DFT results

* Ta<sub>4</sub>N<sub>3</sub> (space group I4/mmm), C at an interstitial site, p(CH<sub>4</sub>) = p(H<sub>2</sub>) = 1 bar, assuming no compound formation: DFT-r2SCAN (remark: not checked against measurements; beyond the dilute limit, so only a formal value) log10 of the solubility in C atoms per host atom (400 °C) 0.1, log10 of the solubility in C atoms per host atom (800 °C) 1.9